Simulation summary

Q: What does DFT (PBEsol) give for the Mg-Pt-Al compound MgPt2Al2 [I4/mmm]?
A: The shear modulus is 49 GPa and the Young's modulus E is 130 GPa.

Task: estimate the r2SCAN+rVV10 result for TiRuTe (titanium ruthenium telluride) [F-43m].
Answer: shear modulus 60 GPa and Young's modulus E 161 GPa

Task: estimate the DFT (r2SCAN) result for Pt8Al [I4/mmm].
Answer: shear modulus 77 GPa and Young's modulus E 211 GPa

Task: estimate the DFT (PBEsol) result for Sc6GeS5 [P6322].
Answer: shear modulus 68 GPa and Young's modulus E 167 GPa